Computed values

We ran r²SCAN ΔSCF on r²SCAN+rVV10 geometries on a surface O atom (bonded to H and Si, and to Zr of the adsorbate; level with the adsorbate-free surface's top heavy atom) beside the adsorbed product of the step O-ZrCl3* + NH3 → O-ZrCl2(NH2)* + HCl (earlier: ZrCl4 binds at O-H and loses Cl as HCl) on hydroxylated α-cristobalite SiO2(101) (single silanols, 4.9 OH/nm²) (coverage 0.61 per nm²) (remark: its lab check passed, but had no case like this; the product may have lower forms) and found that its oxygen 1s ionisation energy referred to the adsorbate-free surface's vacuum level after calibration against a single measured line is 539.48 eV, its ΔE_B(O 1s) relative to the substrate line is 1.51 eV, its O 1s initial-state shift vs. the substrate line is 1.32 eV and its final-state component of the O 1s CLS (referenced to the substrate line) is 0.19 eV.